First-principles data

| crystal | symmetry | system | method | remark | magnetization M [μ_B/atom] |
|---|---|---|---|---|---|
| ordered Ba₀.₅Sr₀.₅ | - | (101̄0)-oriented film, t ≈ 11 Å, outermost Ba atoms replaced with Eu | HSE06 hybrid DFT | - | 1.33 |
| trigonal MnNiSe₂ | P3̄m1 | (101̄0)-oriented surface, d_slab = 6.3 Å | r2SCAN meta-GGA | - | 1.47 |
| Pd₂Ni₆N | - | (111)-oriented film, slab thickness of about 8 Å, indexed in the ordered cell, Ni atoms nearest the surface replaced with Cu | HSEsol | - | 0.30 |
| tetragonal Ni₃Cu | P4/mmm | (110)-oriented surface, d_slab = 5.2 Å | r2SCAN+rVV10 | - | 0.55 |
| MnNi3 | R-3m | (0001) surface, 4.0 Å film | HSE06 hybrid DFT | - | 1.69 |
| cubic TiMn₂Al | Fm3̄m | (110)-oriented surface, d_slab = 6.2 Å | r2SCAN meta-GGA | doubtful | 1.27 |
| CoPt3Al4 | Im-3m | - | DFT (PBEsol) | - | 0.13 |
| CrCoP | Pnma | (010) surface, 5.2 Å film | DFT (PBEsol) | - | 0.64 |